At the HSE06 on r2SCAN geometries level, an O atom (bonded to 2 In, 1 Ga and 1 Zn; 3.17 Å from the defect) at an O vacancy holding one H (charge -1; as H on metal; the missing O was bonded to 2 In and 1 Zn; nearest metals In at 2.0 Å, In at 2.1 Å, Zn at 2.4 Å, Ga at 2.8 Å and Ga at 2.9 Å) in InGaZnO$_4$ (amorphous) (remark: such values missed their lab check; a learned potential made the glass; metals trap two of the electrons, and in HSE06 such forms are almost never as stable as charge +1) shows a C_Q (e²qQ/h) of ¹⁷O of -2.80 MHz.
At the r2SCAN level, an O atom (bonded to 3 Ga at 1.85 to 2.13 Å) in Ga$_2$O$_3$ (amorphous) (defect-free, quenched sample 3) (remark: such values missed their lab check; a learned potential made the glass; the sign means little, as η is near 1) shows a C_Q (e²qQ/h) of ¹⁷O of -3.33 MHz and an EFG asymmetry parameter η of 0.97.